compound  symmetry  case  method  remark  result
Ta4IrRuAl6  P-3m1  -  BEEF-vdW  -  density of electronic states g(E) within roughly 0.4 eV on either side of the Fermi level 0.606 states/eV per atom
PdAu2Ag5  Pbam, No. 55  neutral gold-site vacancy (VAu), calculated in a cell of 32 atoms  WC  -  density of electronic states g(E) within roughly 0.4 eV on either side of the Fermi level 0.289 states/eV per atom
CdSbI  P21/m, No. 11  two-dimensional crystal, 1-layer-thick film  rVV10  -  mean nearest-neighbour (NN) spacing 2.858 Å; vertical distance between the top and bottom atoms 8.426 Å; unit cell dimension a 4.342 Å; cell length b 4.995 Å
AuBiAs  P213  -  DFT-PBEsol  -  B0 89 GPa
Yb2PdIr3  R-3m, No. 166  -  SevenNet-l3i5 (machine-learned potential)  doubtful: the cell and its end members may not have kept one structure  formation energy referenced to the Fd-3m phases of YbIr2 and YbPd2 69.42 meV/atom
Ta2VMo3  P4/mmm  -  r2SCAN+SOC  -  density of electronic states g(E) within roughly 0.2 eV on either side of the Fermi level 0.706 states/eV per atom
Ga3PAs2  Cmc21  -  DFT-PBEsol  -  formation enthalpy -0.3 eV/atom
Ag10FeCu5  I4mm, No. 107  well-separated dopants  DFT-r2SCAN  doubtful: the run may have ended in a false, metastable or unconverged electronic or spin state  pair association energy (negative favors association) 0.159 eV
BeTl2SiTe4 (100)  I-42m, No. 121  12.5 Å thick film  HISS+SOC  -  calculated E_gap 0.8 eV
ScGeSb3Te7  P3m1  Zn substituting for Sb (site 3 of 3), 1 in 9  DFT-r2SCAN  doubtful: the moment doesn't fit the electron count, so bands are partly filled on this k-mesh  calculated largest spacing between adjacent energy levels near the Fermi level 0.489 eV; calculated energy gap between occupied and unoccupied states 0.000 eV
Ba2Pt6SiAs (11-20)  R-3m, No. 166  13.4 Å thick film  DFT-r2SCAN  -  work function φ 4.2 eV
Ag2F5 (100)  C2/c, No. 15  13.5 Å thick film  SevenNet-0 (machine-learned potential)  -  surface formation energy 0.1 J/m^2
SrAl2Se4  Cccm  In substituting for Al, 1 in 16  DFT-HSE06  -  calculated largest spacing between adjacent energy levels near the Fermi level 3.781 eV; calculated energy gap between occupied and unoccupied states 3.781 eV
InGa5As6  P-4m2  Si substituting for Ga (site 3 of 3), 1 in 20  DFT-PBEsol  -  energy of substitution 1.1 eV
Ag3AsS4  Pmn21, No. 31  substitutional selenium impurity at the silver site (SeAg) (site 2 of 2), 1-in-12 replacement  DFT-HSE06  -  energy of substitution 1.7 eV
Ru4Ir4Ni (110)  I4/mmm, No. 139  11.3 Å thick film  DFT-HSE06  doubtful: it includes the strain energy of another functional's geometry  surface formation energy 3.7 J/m^2